DFT (LDA) gives TaOF2 (space group P4/mmm) a formation energy per atom of -3.08 eV atom⁻¹.
DFT (r2SCAN) gives Ba2Bi2O5 (space group Ima2) (-4.5% biaxial strain in the (001) plane) a cell volume per atom of 18.7 Å³/atom.
hybrid DFT (HSE06) gives MnFe4Pt3Pd4 (space group Pmmm) (remark: not the ground state) a net spin moment of 1.71 μB per atom.
hybrid DFT (HSE06) gives Sc5AuAg4 (space group P4/mmm) a formation energy per atom of -0.40 eV atom⁻¹.
HSE06+D3(BJ) predicts that C11H6ClO3P (space group P-1) has a computed band gap E_g of 3.39 eV.
TASK gives Sr2PtAuGa12 (space group I4/mmm) (+2% equibiaxial strain in (100)) a near-Fermi-level density of states (DOS, window half-width ≈ 0.4 eV) of 0.249 states/eV per atom.
DFT (r2SCAN) predicts that BaTeCl (space group C2/m) has a hole eff. mass (directional harmonic avg.) of 1.149 m₀.
DFT (r2SCAN) gives HfTiNbSn (space group P4mm) a Θ_D (elastic) of 297.4 K.
DFT (r2SCAN) gives Cs2KCoC6N6 (space group Fm-3m) a cell volume per atom of 23.7 Å³/atom.
hybrid DFT (HSE06) gives La5Ga2Sn (space group I4/mcm) a computed band gap E_g of 0.00 eV.
In the lab, Si (Fd-3m) shows a Poisson's ratio of 0.22 (298 K), a microindentation hardness of 1150 kgf/mm², a longitudinal speed of sound of 9.05 km/s (average value), a transverse speed of sound of 5.344 km/s (cubic, 0 K) and a Debye temperature of 625 K (diamond, mean value). DFT (r2SCAN) predicts that Si has a ν (Hill average) of 0.212, a Vickers hardness predicted by an empirical model of 10.47 GPa, a longitudinal wave velocity of the polycrystalline aggregate of 9.054 km/s, a polycrystalline transverse sound velocity of 5.470 km/s and a Θ_D (elastic) of 662.0 K.
MACE-MPA-0 (machine-learned potential) predicts that BaLaNO (space group R3m) (-2.4% equibiaxial strain in (0001)) has a cell volume per atom of 19.4 Å³/atom.